CuPtAsS₂ in Cmc2₁; r2SCAN + SOC (remark: The undoped crystal's own electrons and holes change the coefficient by 10 μV/K or more up to 10²⁰ per cm³ at 300 K, up to 10²⁰ at 600 K and up to 10²¹ at 900 K, and the second set's often at heavier doping and lower temperature too. Those values, of which some even have their sign reversed, hang on the overlap, and on giving electrons and holes the same relaxation time. r2SCAN can close a real gap. HSE06 gives these bands a gap of 0.43 eV); S (undoped, τ ∝ 1/DOS, 300 K): 7 μV/K; S (undoped, τ ∝ 1/DOS, 600 K): 18 μV/K; S (undoped, τ ∝ 1/DOS, 900 K): 14 μV/K
VOCl in Pmmn, at 600 K; r2SCAN+U+rVV10; frequency ω at which the normalized cumulative κ_L reaches 50%: 75 1/cm; frequency ω at which the normalized cumulative κ_L reaches 90%: 388 1/cm
Rb₂Au₃Tl in Pmma, holes; HSE06 + SOC; 300 K Seebeck coefficient when doped to 1e+18 carriers per cubic centimeter: -4 μV/K; 300 K Seebeck coefficient when doped to 1e+19 carriers per cubic centimeter: -3 μV/K; 300 K Seebeck coefficient when doped to 1e+20 carriers per cubic centimeter: -2 μV/K; 300 K Seebeck coefficient when doped to 1e+21 carriers per cubic centimeter: 4 μV/K
ZnIn₂TeS₃ in P1; r2SCAN and r2SCAN+rVV10 (remark: signs depend on the cell's orientation); electro-optic coefficient r12: -0.41 pm/V; electro-optic coefficient r31: 0.17 pm/V; electro-optic coefficient r33: 0.15 pm/V; electro-optic coefficient r42: 0.14 pm/V; electro-optic coefficient r51: 0.05 pm/V; electro-optic coefficient r53: -0.05 pm/V